Calculated properties

At the r2SCAN+rVV10 level, PdSb3Se6 (space group P21/m, monoclinic) shows an avg. Bader charge (Pd) of 0.28 e, an avg. Bader charge (Sb) of 0.97 e and an avg. Bader charge (Se) of -0.53 e. At the r²SCAN level, V2Ni6Pd (space group C2/m, monoclinic) shows a density of states at the Fermi energy of 0.82 per eV per atom. At the r2SCAN+rVV10 shifted to the HSE06 gap level, KPdHCl6 (space group P-1, triclinic) shows a calculated excess of the optical onset over the energy gap of 0.11 eV, an optical absorption edge at 10 μm⁻¹ (direct transitions only) of 2.44 eV, a direct contribution to the absorption coefficient at 589 nm of 0.00 per μm and a photovoltaic efficiency limit of a 0.5 μm film from direct optical transitions of 16.4 %. At the r²SCAN level, Ac2AgAu3 (space group Pmm2, orthorhombic) shows an imaginary part of the dielectric constant due to interband transitions at 0.5 eV of 49, an imaginary part of the dielectric constant due to interband transitions at 0.75 eV of 46, an imaginary part of the dielectric constant due to interband transitions at 1 eV of 36, an imaginary part of the dielectric constant due to interband transitions at 1.25 eV of 31, an imaginary part of the dielectric constant due to interband transitions at 1.5 eV of 26 and an imaginary part of the dielectric constant due to interband transitions at 2 eV of 8.9.